First-principles data

Formula & Space group & Method & Remark & top zone-centre optical mode [1/cm] \\
\hline
ordered KLi2As0.5Sb0.5 & Pmm2 & DFT (PBEsol) & without LO-TO splitting & 433 \\